First-principles data

At the r²SCAN level, the ABW-type LiZnPO₄·H₂O(1 0 0) surface (terminated by H (out of H2O), with OH (out of H2O), O, Zn and PO beneath) shows a surface energy γ of 0.64 J m-2.